Computed values

Formula  Space group  System  Theory  Fermi surface complexity factor at 300 K for an electron concentration of 10²⁰ cm⁻³  Ratio of the maximum n-type power factor along the best axis to the worst-axis power factor at the same carrier concentration and 300 K  p-type Fermi surface complexity factor Nv*K* at 10²⁰ cm⁻³ and 300 K  p-type power factor anisotropy at 300 K (best-axis peak over worst-axis value at the same doping)
CsCuPTeSe₂  No. 14  temperature: 300, doping: 20  r²SCAN  1.7  3.4  0.8  3.0